Simulation summary

When Rb2UO4 in I4/mmm is calculated with r2SCAN+U, the density is 5.91 g/cm3 and the signed distance to the hull of all other phases (positive above) is -94 meV atom⁻¹.
When FeZrBr6 in C2/c is calculated with r2SCAN+U, the density is 4.10 g/cm3 and the signed distance to the hull of all other phases (positive above) is -1 meV atom⁻¹.
We ran PBE on Li3Si in R-3m and found that its density is 1.40 g/cm3, its signed distance to the hull of all other phases (positive above) is 0 meV atom⁻¹, its cohesive energy Ec is 2.61 eV atom⁻¹ and its density of states at the Fermi level is 0.15 per eV per atom.
We ran PBE on FeNiSi in Pnma and found that its density is 6.95 g/cm3, its cohesive energy Ec is 5.16 eV atom⁻¹ and its density of states at the Fermi level is 0.69 per eV per atom.
We ran r2SCAN+rVV10 on CsSb2BSe5 in P-1 and found that its density is 4.45 g/cm3, its signed distance to the hull of all other phases (positive above) is 89 meV atom⁻¹ and its cohesive energy Ec is 3.36 eV atom⁻¹.
When Be2NI in P-421m is calculated with r2SCAN+rVV10, the density is 3.64 g/cm3, the signed distance to the hull of all other phases (positive above) is 201 meV atom⁻¹ and the cohesive energy Ec is 4.34 eV atom⁻¹.
When Rb2KTlTe4 in P-6m2 is calculated with r2SCAN+rVV10, the density is 4.47 g/cm3, the signed distance to the hull of all other phases (positive above) is 46 meV atom⁻¹ and the cohesive energy Ec is 2.66 eV atom⁻¹.
When CsPaS3 in Cmcm is calculated with r2SCAN+rVV10, the density is 5.10 g/cm3, the signed distance to the hull of all other phases (positive above) is 29 meV atom⁻¹ and the cohesive energy Ec is 5.19 eV atom⁻¹.